Simulation summary

r2SCAN+rVV10 run on ZrCs₂Br₂F₄ (I4/mmm, #139) finished: nearest neighbours (Zr–F) = 2.00 Å, nearest neighbours (Zr–Br) = 2.66 Å, nearest neighbours (Cs–F) = 3.42 Å
r2SCAN+U+rVV10 shifted to the HSE06 gap run on VMnRbCl₆ (C2, #5) finished: calculated onset above band gap = 0.13 eV, onset of direct absorption at 10 per μm = 5.52 eV, direct absorption at 589 nm = 0.00 per μm, efficiency of an ideal solar cell 0.5 μm thick by direct absorption = 5.0 %
HSE06 hybrid DFT run on Rb3WO3F3 (R3) finished: calculated band gap = 6.2 eV
r2SCAN meta-GGA run on Bi₄ZnPd₁₅ (P4/mmm, #123) finished: plasma frequency = 2.81 eV, rms Fermi velocity = 3.41 ×10⁵ m/s, resistivity times mean free path = 23.9 ×10⁻¹⁶ Ω m², lowest plasma frequency = 2.16 eV, highest plasma frequency = 3.08 eV, resistivity times mean free path along best axis = 20.1 ×10⁻¹⁶ Ω m²
r2SCAN meta-GGA run on Ru₅FeHf₆ (Immm, #71) finished: electrons per atom (filled shells, Hf 5d) = 2.9, band centre from the Fermi level (filled shells, Hf 5d) = -2.95 eV, electrons per atom (filled shells, Fe 3d) = 6.9, band centre from the Fermi level (filled shells, Fe 3d) = -1.69 eV, electrons per atom (filled shells, Ru 4d) = 7.4, band centre from the Fermi level (filled shells, Ru 4d) = -2.88 eV
r2SCAN meta-GGA run on Ag₅Cu₃ (P4mm, #99) finished: interband ε2 (0.5 eV) = 23, interband ε2 (0.75 eV) = 20, interband ε2 (1 eV) = 5.9, interband ε2 (1.25 eV) = 2.5, interband ε2 (1.5 eV) = 1.4, interband ε2 (2 eV) = 2.0
r2SCAN meta-GGA run on Pt₃RhGe₄ (Pm, #6) finished: volume = 16 Å³ per atom
r2SCAN+rVV10 run on In₂KI₃ (I4/mmm, #139) finished: mean Bader charge (K) = 0.82 e, mean Bader charge (In) = 0.63 e, mean Bader charge (I) = -0.69 e